Simulation summary

r2SCAN+rVV10 gives an Ag substitutional on Zn in stannite-type Cu2SiTe4Zn (1 in every 4 substituted) a substitutional energy of 0.8 eV. r2SCAN gives In3PdTi2Zr10 (Pmm2, No. 25) (far configuration) a N(E) within ~0.4 eV of EF of 1.040 states/eV per atom and a pair association energy (negative favors association) of -0.084 eV. r2SCAN predicts that the neutral Ge vacancy (next to 4 Sn) in Ge3SiSn (P1, No. 1) (supercell size: 30 atoms, reference: pure elements) has an E_f of 1.2 eV. MACE-MPA-0 (machine-learned potential) predicts that a neutral Br-on-Cl antisite in BrClLi2 (P-4m2, No. 115) (supercell size: 32 atoms, reference: pure elements) has an E_f of 0.5 eV. MS0 predicts that NaBaNb2O6 (P4/mmm) has a volume per atom of 13 A^3/atom. MS0 predicts that an atomically thin sheet of Ni2SSe3 (C2/m, No. 12) (1L) has an electron affinity (EA) of 4.9 eV. r2SCAN predicts that a neutral Ta-on-Sn antisite in SnTa2V3 (P6_3/mmc, No. 194) (supercell of 36 atoms) has an average displacement of first-nearest-neighbor atoms away from the defect site of -0.051 Å and a max. displacement of host atoms of 0.053 Å. LDA gives the neutral Si vacancy (next to 2 Ge and 2 Si) in GeSi3 (Pmmn, No. 59) (supercell of 32 atoms, under silicon-rich conditions) an E_f of 3.1 eV. HSE06 predicts that the neutral Au vacancy (site 4 of 4) in Au5Ba2Ge3 (P-4m2, No. 115) (supercell of 30 atoms) has a N(E) within ~0.4 eV of EF of 0.298 states/eV per atom. PBEsol gives Al3Hf2Pt3Zr (Amm2, No. 38) a heat of formation of -1.0 eV per atom. r2SCAN predicts that the (1 0 0) surface of C4MoTa4 (I4/m, No. 87) (thickness t = 6.9 Å) has a surface energy per unit area of 2.8 J/m2. SOGGA11 gives LaTlInBiSe4 (P2/m) a Hill shear modulus of 18.41 GPa, an aggregate Young's modulus Y (VRH) of 46.05 GPa, a Voigt-Reuss-Hill Poisson ratio ν_VRH of 0.251, a polycrystalline longitudinal sound velocity of 2.834 km s⁻¹, a polycrystalline shear wave velocity of 1.635 km s⁻¹ and a Debye temperature ΘD from the average sound velocity of 174.7 K. r2SCAN+rVV10 gives Co2Fe3 (P4/mmm, No. 123) a N(E) within ~0.2 eV of EF of 0.337 states/eV per atom, a spin polarization P close to the Fermi level of -21.22 % and a largest on-site spin moment of 3.079 μB. vdW-DF-cx gives BaCu3O4 (Cmmm, No. 65) a largest on-site spin moment of 0.009 μB. DD-RSH-CAM+SOC predicts that a Sc substitutional on Ga in spinel zinc gallate (1 in every 8 substituted) has a calculated largest gap near EF of 6.047 eV and a calculated electronic gap between occupied and empty levels of 6.047 eV. HSE06 predicts that a Hf substitutional on Sr (next to 4 P and 3 Pt) in PPt3Sr4 (Pmm2, No. 25) (1 in every 16 substituted) (remark: doubtful: it includes the strain energy of another functional's geometry) has a substitutional energy of 1.0 eV. PBEsol predicts that Fe2Ir (Cmcm, No. 63) (remark: not the ground state; doubtful) has a net magnetization of 0.0 Bohr magnetons per atom. HSE06 predicts that a neutral N interstitial in BaCo4P4Y (P4/mmm, No. 123) (supercell of 40 atoms) (remark: doubtful: the cells may be in different spin or electronic states, so their differences needn't come from the stated change) has a N(E) within ~0.4 eV of EF of 0.325 states/eV per atom. r2SCAN gives the (0 1 0) surface of CoS4Ti2 (C2/m, No. 12) (thickness t = 6.6 Å) a surface energy per unit area of 0.9 J/m2. r2SCAN gives Ga substituting for Si (site 7 of 7) in GeSi13 (Cm) (1 in 65) (remark: doubtful) a substitutional energy of 0.4 eV. PET-OMAD-S (machine-learned potential) gives a Ga substitutional on Zn (site 3 of 3) in Ba2Ge3PdZn4 (C222, No. 21) (1 in every 12 substituted) a substitutional energy of -0.4 eV. SevenNet-l3i5 (machine-learned potential) predicts that Ga2Ni2Sr (P4/nmm, No. 129) has a heat of formation of -0.4 eV per atom. PBEsol gives AuBa4Rh (P4/mmm, No. 123) a N(E) within ~0.4 eV of EF of 0.673 states/eV per atom. r2SCAN-L predicts that a Ge substitutional on Sb (9-fold site) in BaPd6Sb4 (P-6m2, No. 187) (1 in every 12 substituted) (remark: doubtful: it includes the strain energy of another functional's geometry) has a substitutional energy of 0.1 eV. HSE06 gives a neutral Mn-on-Mo antisite (site 1 of 3) in Nb6Mo5Mn (Immm) (24-atom cell, from the pure elements) (remark: doubtful: it includes the strain energy of another functional's geometry) an E_f of 1.6 eV. HISS gives an atomically thin sheet of MoNbSe3Te (Pmn2_1, No. 31) (number of layers: 2) a N(E) within ~0.2 eV of EF of 0.473 states/eV per atom. HSEsol predicts that the (100) surface of CoTi2Si2 (P4/mbm) (5.9 Å film) has a work function of 4.2 eV. revPBE0 predicts that a Cd substitutional on Ag (site 2 of 2) in Ag3NbSe2Te2 (Cmm2, No. 35) (1 in every 12 substituted) has a calculated electronic gap between occupied and empty levels of 1.044 eV, a net spin magnetic moment per cell of 1 μB and a largest on-site spin moment of 0.393 μB. PBEsol predicts that the neutral Sb vacancy in milotaite (PdSbSe) (supercell size: 24 atoms, reference: pure elements) has an E_f of 2.0 eV. r2SCAN+D3(BJ)-ATM gives an Al substitutional on Ge in GeSi3W2 (P2_1/m, No. 11) (1 in every 4 substituted) a N(E) within ~0.4 eV of EF of 0.199 states/eV per atom. r2SCAN+D4 gives the (0 1 0) surface of Cd5S3Se2 (Imm2, No. 44) (thickness t = 10.5 Å) (remark: doubtful: it includes the strain energy of another functional's geometry) a surface energy per unit area of 0.5 J/m2. LDA (VWN) gives the (1 0 0) surface of matlockite-type BaFI (thickness t = 11.5 Å) (remark: doubtful: it includes the strain energy of another functional's geometry) a surface energy per unit area of 0.5 J/m2.